First-principles data

Compound & Space group & Case & Functional & Remark & Result \\
\hline
cubic InP & F-43m & C diffusing interstitially, path: the lowest for long-range travel, charge +2 & HSE06 hybrid DFT & - & migration energy barrier 1.33 eV \\
Ta₂N & P-31m & vacancy-assisted La migration, on the Ta sublattice, in a pair with one Ta vacancy & RPBE on r2SCAN geometries & not checked against measurements; activation energies built on it missed their lab check & in-plane migration barrier, (001) plane 3.98 eV; upper bound on the migration barrier for three-dimensional diffusion 4.34 eV; highest saddle-point energy for solute jumps, relative to the most stable solute–vacancy pair 4.02 eV \\
O interstitial transport along the (101) twin in MnP-structured NiSi & - & - & DFT (PBEsol) & not checked against measurements; some host atoms leave their sites in the lowest form & barrier height for diffusive migration along [010] 1.40 eV; barrier height for diffusive migration along [-101] 1.56 eV; lowest activation energy for migration along the boundary minus that in the bulk 0.85 eV; migration barrier in the easiest direction minus the bulk's, plus the segregation energy -0.89 eV \\
IrAl & Pm-3m & vacancy-assisted Sn migration, on the Al sublattice, in a pair with one Al vacancy & r2SCAN meta-GGA & not checked against measurements; the ideal crystal is unstable in this method; an upper bound; activation energies built on it missed their lab check & barrier to long-range 3D migration 2.32 eV; highest saddle-point energy for solute jumps, relative to the most stable solute–vacancy pair 2.23 eV \\